DFT results

PBEsol+D3 run on H₂KNa (P4/mmm) finished: B0 = 18 GPa
DFT (r2SCAN) run on ZrN (P63/mmc), Hf substituting for Zr, 25% Hf finished: cell parameter a = 3.173 Å, c = 5.474 Å, ⟨dNN⟩ (dopant site, 6-fold coordination) = 2.266 Å
WC run on NiAl (R-3m), under +1.6% of biaxial strain in the (0001) plane ({111} on the underlying cubic axes) finished: density of states N(E) averaged over approximately EF ± 0.4 eV = 0.501 states/eV per atom
rev-vdW-DF2 run on HfSeTe (P3m1), freestanding sheet, 3 ML (remark: doubtful: it includes the strain energy of another functional's geometry) finished: cleaving energy = 0.34 J/m²